Computed values

- Al$_{3}$InP$_{2}$Sb$_{2}$(11$\bar{2}$0) slab (P3m1, no. 156), 10.4 Å film: HISS+SOC (remark: doubtful: it includes the strain energy of another functional's geometry) surface energy per unit area 0.6 J/m²